FeAl5 (No. 140) was studied in DFT-r2SCAN, where its shear modulus G equals 54 GPa and its Young's modulus of elasticity equals 136 GPa.

Within DFT-r2SCAN, HfZrTi2P2 (No. 26) is found to have a shear modulus G of 98 GPa and a Young's modulus of elasticity of 245 GPa.

Within DFT-r2SCAN, Ru3Sn7 (No. 229) is found to have a shear modulus G of 36 GPa and a Young's modulus of elasticity of 98 GPa.

chalcopyrite magnesium silicon phosphide was studied in DFT-r2SCAN, where its shear modulus G equals 38 GPa and its Young's modulus of elasticity equals 98 GPa.